Task: estimate the r2SCAN result for Sr2ZnBiN (space group P4/mmm, no. 123).
Answer: ratio of absorption cross-section to particle volume for a small sphere suspended in water at wavelengths of 400 to 700 nm 17 μm²/μm³ and ratio of absorption cross-section to particle volume for a small sphere suspended in water at wavelengths of 700 to 1350 nm 6.7 μm²/μm³

Task: estimate the r2SCAN result for Cu2AuF6 (space group C2/c, no. 15).
Answer: calculated direct band gap 1.27 eV and calculated E_g (with SOC) 1.10 eV

Q: What does r2SCAN give for Ba2Ga7Al (space group P-4m2, no. 115)?
A: The C11 is 92.7 GPa, the C12 is 32.3 GPa, the C13 is 36.8 GPa, the C33 is 95.5 GPa, the C44 is 42.4 GPa and the C66 is 42.2 GPa.

Q: What does r2SCAN+U give for NaCuCrCl6 (space group C2)?
A: The first-neighbor distance r(Cr–Cl) is 2.31 Å, the first-neighbor distance r(Cu–Cl) is 2.32 Å and the first-neighbor distance r(Na–Cl) is 2.76 Å.